DFT results

Rb₂TaF₄ (Fmmm); PET-OMat-S (machine-learned potential) (remark: doubtful: the cells may differ in a second way, such as a distortion that only some of them made, so their differences needn't come from the stated change); highest Γ-point phonon frequency of the simulation cell 392.9 cm-1
KNa₂H₃F₆ (C2/m); r²SCAN; highest Γ-point phonon frequency of the simulation cell 1444 cm-1; enthalpy of mixing ΔH_mix from the R3̄m end members KHF₂ and NaHF₂ 6.008 meV atom⁻¹
MgScNS (P4/mmm); r²SCAN; highest Γ-point phonon frequency of the simulation cell 504.9 cm-1
K₂PbSe₂O₈ (R3̄m); HSE06; highest Γ-point phonon frequency of the simulation cell 932.1 cm-1
Li₄Zn₄AsP₃ (Cm); HSE06; highest Γ-point phonon frequency of the simulation cell 352.7 cm-1; enthalpy of mixing ΔH_mix from the P63mc end members LiZnAs and LiZnP 3.131 meV atom⁻¹
SnGeTe₂ (P4/mmm); MACE-MPA-0 (machine-learned potential); highest Γ-point phonon frequency of the simulation cell 103.3 cm-1
Au2Ga2TeSe3 (C2); PET-OMat-S (machine-learned potential); highest Γ-point phonon frequency of the simulation cell 218.5 cm-1
TiSnO₄ (Cmmm); r²SCAN; highest Γ-point phonon frequency of the simulation cell 785.2 cm-1
BaLa₂Ca₃ (P4/mmm); PET-OMat-S (machine-learned potential); highest Γ-point phonon frequency of the simulation cell 154.3 cm-1
La₃YTe₄F₄ (P2/m); HSE06; highest Γ-point phonon frequency of the simulation cell 402.3 cm-1
Ca₇Be (P6̄m2); PET-OMAD-S (machine-learned potential); highest Γ-point phonon frequency of the simulation cell 194.2 cm-1
AgTlInAlF6 (F-43m); LDA; highest Γ-point phonon frequency of the simulation cell 602.3 cm-1